We ran r2SCAN+rVV10 on BaEuPBr (R3m, no. 160) and found that its colour CIELAB (L*) is 54, its colour CIELAB (a*) is 0.00, its colour CIELAB (b*) is -3 and its colour CIELAB (C*) is 3.

When CaNi4Si6 (I-42m) is calculated with r2SCAN meta-GGA, the colour CIELAB (L*) is 76, the colour CIELAB (a*) is -6, the colour CIELAB (b*) is -5 and the colour CIELAB (C*) is 8.

We ran r2SCAN meta-GGA on La₂Pt₄Ga₃ (Cmce, no. 64) and found that its colour CIELAB (L*) is 75, its colour CIELAB (a*) is 1, its colour CIELAB (b*) is 3 and its colour CIELAB (C*) is 4.

When Sr₂MgIn₃ (Fmmm, no. 69) is calculated with r2SCAN meta-GGA, the colour CIELAB (L*) is 80, the colour CIELAB (a*) is 2, the colour CIELAB (b*) is 4 and the colour CIELAB (C*) is 5.

When LaPt₂In (P6₃/mmc, no. 194) is calculated with r2SCAN meta-GGA, the colour CIELAB (L*) is 73, the colour CIELAB (a*) is 6, the colour CIELAB (b*) is 2 and the colour CIELAB (C*) is 7.

We ran r2SCAN meta-GGA on Ti2FeCu (Fm-3m) and found that its colour CIELAB (L*) is 75, its colour CIELAB (a*) is -5, its colour CIELAB (b*) is -4 and its colour CIELAB (C*) is 7.

We ran r2SCAN meta-GGA on CeRuSn (C2/m) and found that its colour CIELAB (L*) is 75, its colour CIELAB (a*) is -1, its colour CIELAB (b*) is 4 and its colour CIELAB (C*) is 4.

We ran r2SCAN meta-GGA on Ti₃SnC₂ MAX phase (P6₃/mmc, no. 194) and found that its colour CIELAB (L*) is 75, its colour CIELAB (a*) is -1, its colour CIELAB (b*) is 1 and its colour CIELAB (C*) is 2.

We ran r2SCAN meta-GGA on La₂AgZn (Fm3̄m, no. 225) and found that its colour CIELAB (L*) is 81, its colour CIELAB (a*) is -6, its colour CIELAB (b*) is 2 and its colour CIELAB (C*) is 6.

When Hg·NH₃ (Aem2, no. 39) is calculated with r2SCAN+rVV10, the colour CIELAB (L*) is 68, the colour CIELAB (a*) is 1, the colour CIELAB (b*) is -13 and the colour CIELAB (C*) is 13.

We ran r2SCAN meta-GGA on Nb₂Ni₃Al (P6₃/mmc, no. 194) and found that its colour CIELAB (L*) is 82, its colour CIELAB (a*) is 0.00, its colour CIELAB (b*) is 2 and its colour CIELAB (C*) is 2.

When Mg₂Ni₃In₂ (R3m, no. 160) is calculated with r2SCAN meta-GGA, the colour CIELAB (L*) is 75, the colour CIELAB (a*) is 7, the colour CIELAB (b*) is 10 and the colour CIELAB (C*) is 13.

We ran r2SCAN meta-GGA on Nb3S (I-42m) and found that its colour CIELAB (L*) is 82, its colour CIELAB (a*) is 1, its colour CIELAB (b*) is 1 and its colour CIELAB (C*) is 1.

When Sr₂Pt₃AlSi₄ (P4̄m2, no. 115) is calculated with r2SCAN meta-GGA, the colour CIELAB (L*) is 75, the colour CIELAB (a*) is 6, the colour CIELAB (b*) is 10 and the colour CIELAB (C*) is 11.

When CrRu3Si2 (P4/mmm) is calculated with r2SCAN meta-GGA, the colour CIELAB (L*) is 78, the colour CIELAB (a*) is 1, the colour CIELAB (b*) is 2 and the colour CIELAB (C*) is 2.

We ran r2SCAN meta-GGA on La₂Ni₃AgSi₄ (P4̄m2, no. 115) and found that its colour CIELAB (L*) is 73, its colour CIELAB (a*) is 1, its colour CIELAB (b*) is 0.00 and its colour CIELAB (C*) is 1.

We ran r2SCAN meta-GGA on Pd₆Au₅Al (Cmmm, no. 65) and found that its colour CIELAB (L*) is 82, its colour CIELAB (a*) is 0.00, its colour CIELAB (b*) is 5 and its colour CIELAB (C*) is 5.

When Ca₂Pd₃Ge₄Si (P4̄m2, no. 115) is calculated with r2SCAN meta-GGA, the colour CIELAB (L*) is 75, the colour CIELAB (a*) is 3, the colour CIELAB (b*) is 3 and the colour CIELAB (C*) is 4.

When YScTa₂Ge₂ (P4mm, no. 99) is calculated with r2SCAN meta-GGA, the colour CIELAB (L*) is 75, the colour CIELAB (a*) is 0.00, the colour CIELAB (b*) is 1 and the colour CIELAB (C*) is 1.

We ran r2SCAN meta-GGA on CaNi₃Ge₂ (P6/mmm, no. 191) and found that its colour CIELAB (L*) is 74, its colour CIELAB (a*) is 1, its colour CIELAB (b*) is 7 and its colour CIELAB (C*) is 7.

We ran r2SCAN+rVV10 on Na3PtSb2 (Immm) and found that its colour CIELAB (L*) is 67, its colour CIELAB (a*) is -5, its colour CIELAB (b*) is -2 and its colour CIELAB (C*) is 5.

We ran r2SCAN meta-GGA on Zr2NbIn (P4/mmm) and found that its colour CIELAB (L*) is 76, its colour CIELAB (a*) is 0.00, its colour CIELAB (b*) is -5 and its colour CIELAB (C*) is 5.

When La4Se3S (Cmmm) is calculated with r2SCAN+rVV10, the colour CIELAB (L*) is 57, the colour CIELAB (a*) is 19, the colour CIELAB (b*) is 12 and the colour CIELAB (C*) is 23.

When NbPd₂Au₂ (C2/m, no. 12) is calculated with r2SCAN meta-GGA, the colour CIELAB (L*) is 79, the colour CIELAB (a*) is 4, the colour CIELAB (b*) is -3 and the colour CIELAB (C*) is 5.

When Ba₂RhPdIn₆ (Immm, no. 71) is calculated with r2SCAN meta-GGA, the colour CIELAB (L*) is 83, the colour CIELAB (a*) is -1, the colour CIELAB (b*) is 4 and the colour CIELAB (C*) is 4.

When Y2Pd9Sn (P4/mmm) is calculated with r2SCAN meta-GGA, the colour CIELAB (L*) is 78, the colour CIELAB (a*) is 1, the colour CIELAB (b*) is -2 and the colour CIELAB (C*) is 2.

We ran r2SCAN meta-GGA on ZrNi2Ga5 (I4/mmm) and found that its colour CIELAB (L*) is 79, its colour CIELAB (a*) is 2, its colour CIELAB (b*) is 2 and its colour CIELAB (C*) is 3.

When Y₄ZrAs₅ (I4/m, no. 87) is calculated with r2SCAN meta-GGA, the colour CIELAB (L*) is 68, the colour CIELAB (a*) is -1, the colour CIELAB (b*) is 0.00 and the colour CIELAB (C*) is 1.

We ran r2SCAN meta-GGA on ScCo₃Ge₂ (P6/mmm, no. 191) and found that its colour CIELAB (L*) is 78, its colour CIELAB (a*) is -1, its colour CIELAB (b*) is 9 and its colour CIELAB (C*) is 9.

We ran r2SCAN meta-GGA on Ti₂IrAu (P4/mmm, no. 123) and found that its colour CIELAB (L*) is 76, its colour CIELAB (a*) is 0.00, its colour CIELAB (b*) is 2 and its colour CIELAB (C*) is 2.

We ran r2SCAN+rVV10 on BiRh₂Te₂ (P6₃/mmc, no. 194) and found that its colour CIELAB (L*) is 81, its colour CIELAB (a*) is -1, its colour CIELAB (b*) is 6 and its colour CIELAB (C*) is 6.

When Sc₄CoGa₁₂ (Im3̄m, no. 229) is calculated with r2SCAN meta-GGA, the colour CIELAB (L*) is 80, the colour CIELAB (a*) is 0.00, the colour CIELAB (b*) is 1 and the colour CIELAB (C*) is 1.